When the gas-phase reaction between SiH(CH₃)₃ and atomic Cl yielding SiH(CH₂)(CH₃)₂ and HCl by abstraction is calculated with PBE0-D3(BJ)//ωB97X-D3(BJ), the enthalpy change from reactants to products at 298 K is -11.8 kJ/mol.
When the gas-phase ligand-exchange reaction SiH₃N(CH₃)₂ + SiF₄ → SiH₂FN(CH₃)₂ + SiHF₃ is calculated with ωB97M-V//ωB97X-D3(BJ) (remark: not checked against measurements), the enthalpy change from reactants to products at 298 K is -15.0 kJ/mol, the reaction free energy ΔG at 100 °C and 1 bar is -18.2 kJ/mol, the reaction free energy ΔG at 200 °C and 1 bar is -18.8 kJ/mol, the reaction free energy ΔG at 300 °C and 1 bar is -19.3 kJ/mol and the reaction free energy ΔG at 400 °C and 1 bar is -19.8 kJ/mol.
We ran CCSD(T)//ωB97X-D3(BJ) on the gas-phase ligand-exchange reaction Pt(CH₂CHCH₂)₂ + GeH₄ → PtH(CH₂CHCH₂) + GeH₃CH₂CHCH₂ (remark: not checked against measurements) and found that its enthalpy change from reactants to products at 298 K is 122.8 kJ/mol.
When the gas-phase ligand exchange Ti(CH3)2Cp2 + SiH2Cl2 → Ti(CH3)Cp2Cl + SiH2ClCH3 is calculated with r²SCAN-D4//ωB97X-D3(BJ) (remark: not checked against measurements), the enthalpy change from reactants to products at 298 K is -103.8 kJ/mol.
We ran r²SCAN-D4//ωB97X-D3(BJ) on the gas-phase ligand exchange Mo(CH2CHCH2)Cp(CO)2 + SiH3N(CH3)2 → Mo(N(CH3)2)Cp(CO)2 + SiH3CH2CHCH2 (remark: not checked against measurements) and found that its enthalpy change from reactants to products at 298 K is 81.4 kJ/mol.
We ran CCSD(T)//ωB97X-D3(BJ) on the gas-phase ligand-exchange reaction In(CH₃)₃ + SiCl(CH₃)₃ → In(CH₃)₂Cl + Si(CH₃)₄ (remark: not checked against measurements) and found that its enthalpy change from reactants to products at 298 K is -48.8 kJ/mol.
When the gas-phase ligand-exchange reaction TiH₃Cl + BH₃ → TiH₄ + BH₂Cl is calculated with ωB97M-V//ωB97X-D3(BJ) (remark: not checked against measurements), the enthalpy change from reactants to products at 298 K is 110.7 kJ/mol, the reaction free energy ΔG at 100 °C and 1 bar is 111.2 kJ/mol, the reaction free energy ΔG at 200 °C and 1 bar is 111.4 kJ/mol, the reaction free energy ΔG at 300 °C and 1 bar is 111.6 kJ/mol and the reaction free energy ΔG at 400 °C and 1 bar is 111.8 kJ/mol.
We ran r²SCAN-D4//ωB97X-D3(BJ) on the gas-phase abstraction Rh(EtCp)(CO)2 + OH → Rh(cyclo[C(CHCH3)CHCHCHCH])(CO)2 + H2O (remark: the same calculation in ωB97M-V missed its lab check on transition metals' reaction enthalpies) and found that its enthalpy change from reactants to products at 298 K is -136.6 kJ/mol.
We ran r²SCAN-D4//ωB97X-D3(BJ) on the gas-phase protolysis RuO(OH)2F2 + H2O → RuO(OH)3F + HF (remark: the same calculation in ωB97M-V missed its lab check on transition metals' reaction enthalpies) and found that its enthalpy change from reactants to products at 298 K is -17.8 kJ/mol.
When the gas-phase protolysis GeCl4 + HN(CH3)2 → GeCl3N(CH3)2 + HCl is calculated with PW6B95-D3(BJ)//ωB97X-D3(BJ), the enthalpy change from reactants to products at 298 K is 32.8 kJ/mol.